First-principles data

PuCs₂Br₅Cl (#8)
functional: PET-OMat-S (machine-learned potential)
mean atomic volume: 40.2 A^3/atom

PbGeSTe (#8)
functional: r²SCAN
effective mass of electrons: 0.21 m0

Ga₃RuMg₂ (#166), -1% biaxial strain in the (0001) plane
functional: r²SCAN
mean atomic volume: 16.1 A^3/atom

ReCaF₆ (#148), +2% biaxial strain in the (11-20) plane, other dimensions held
functional: HSEsol
maximum local spin moment: 1.784 μB